## cubic MgRhPdGe (F-43m)
r2SCAN meta-GGA results
unscreened free-electron (Drude) plasma energy: 5.76 eV
lowest plasmon energy ħω_pl: 17.60 eV
−ε′/ε″ (633 nm): 0.05
solar-weighted absorptance of an optically thick sample: 42 %
visible transmittance T_vis at a film thickness of 10 nm: 44 %
interband ε2 averaged over 800–2500 nm: 19

## rhombohedral Rb4LaCe3Se8 (R-3m)
r2SCAN+rVV10 results
net magnetization: 0.022 T

## tetragonal Tl6SCl4 (P4/mnc)
r2SCAN+rVV10 results
Bader partial charge averaged over Tl sites: 0.64 e
Bader partial charge averaged over S sites: -0.96 e
Bader partial charge averaged over Cl sites: -0.73 e

## CaPuBr6 (R-3)
r2SCAN+rVV10 results
total magnetic moment per atom: 0.50 μ_B/atom

## monoclinic Cu3PdCl8 (C2/m)
r2SCAN+U+rVV10 results
Bader partial charge averaged over Cu sites: 1.00 e
Bader partial charge averaged over Pd sites: 0.71 e
Bader partial charge averaged over Cl sites: -0.46 e

## tetragonal SrCa2SnN (P4/mmm)
r2SCAN+rVV10 results
ΔHf: -0.92 eV/atom

## monoclinic Ti2Co2BiSb (Pm)
r2SCAN meta-GGA results
average atomic basin volume of titanium from Bader analysis: 11.1 Å³
average atomic basin volume of cobalt from Bader analysis: 15.7 Å³
average atomic basin volume of bismuth from Bader analysis: 25.8 Å³
average atomic basin volume of antimony from Bader analysis: 24.2 Å³

## monoclinic Rb2ThBr4Cl2 (C2/m)
r2SCAN+rVV10 results
Bader partial charge averaged over Rb sites: 0.88 e
Bader partial charge averaged over Th sites: 2.48 e
Bader partial charge averaged over Br sites: -0.70 e
Bader partial charge averaged over Cl sites: -0.72 e

## CoO2 (C2/m)
r2SCAN+U+rVV10 results
largest sphere-integrated spin magnetic moment: 1.04 Bohr magnetons
min E(other magnetic orders) − min E(altermagnetic orders): -18 meV per magnetic atom

## tetragonal Ni17Ge4Se4 (P4mm)
HSE06 hybrid DFT results
largest sphere-integrated Ni moment magnitude: 0.96 Bohr magnetons

## FrMnBr3 (P63/mmc)
HSE06 hybrid DFT results
largest sphere-integrated Mn moment magnitude: 4.55 Bohr magnetons

## orthorhombic Sr2Zn5Ge3 (Ibam)
r2SCAN meta-GGA results
average atomic basin volume of strontium from Bader analysis: 18.8 Å³
average atomic basin volume of zinc from Bader analysis: 17.5 Å³
average atomic basin volume of germanium from Bader analysis: 24.7 Å³

## orthorhombic La11Mg9Ni4 (Cmmm)
r2SCAN meta-GGA results
dNN(La–Ni): 2.84 Å
dNN(Mg–Ni): 3.11 Å
dNN(La–Mg): 3.33 Å

## Mg4PtAg3 (P4/mmm)
r2SCAN meta-GGA results
Fermi-level density of states g(EF) in the presence of SOC: 0.29 per eV per atom

## monoclinic C13H18N4O3 (C2/c)
r2SCAN+SOC results
r2SCAN+SOC band gap: 3.37 eV

## trigonal CdIrTeO6 (P-31c)
r2SCAN meta-GGA results
energy above the convex hull: 37 meV atom⁻¹
cohesion energy: 4.13 eV/atom
volumetric mass density: 7.75 g/cm³
formation energy E_f calculated with spin–orbit coupling (SOC): -1.076 eV/atom

## monoclinic K4AuBr2Cl (P2/m)
r2SCAN+rVV10 results
ΔHf: -1.59 eV/atom

## monoclinic Ti4MoBi (C2/m)
r2SCAN meta-GGA results
interband ε2 averaged over 800–2500 nm: 43

## CaCuAg (P-6m2)
r2SCAN meta-GGA results
Bader partial charge averaged over Ca sites: 1.40 e
Bader partial charge averaged over Cu sites: -0.55 e
Bader partial charge averaged over Ag sites: -0.85 e

## Ni5CuGa4 (P4/mmm)
r2SCAN meta-GGA results
unscreened free-electron (Drude) plasma energy: 6.09 eV
smallest eigenvalue of the unscreened plasma frequency tensor: 4.96 eV
lowest plasmon energy ħω_pl: 16.34 eV
−ε′/ε″ (633 nm): 0.44
solar-weighted absorptance of an optically thick sample: 38 %
visible transmittance T_vis at a film thickness of 10 nm: 38 %

## monoclinic BaWF6 (C2/m)
r2SCAN+U results
energy above the convex hull: 0.0 meV atom⁻¹
volumetric mass density: 5.98 g/cm³

## tetragonal TiNiPd2 (P4/mmm)
r2SCAN meta-GGA results
atomic volume: 13.7 A^3/atom

## orthorhombic Ti2N2BrCl (Pmm2)
r2SCAN+rVV10 results
effective mass of electrons along the crystallographic a axis: 0.24 mₑ
conduction-band effective mass along b: 0.41 mₑ

## rhombohedral Cu2Cr3TiS8 (R-3m)
r2SCAN+SOC results
magnetocrystalline anisotropy coefficient: -0.073 MJ/m³
magneto-crystalline anisotropy energy E_MCA: -0.037 meV per magnetic atom
μ₀M_spin: 0.39 T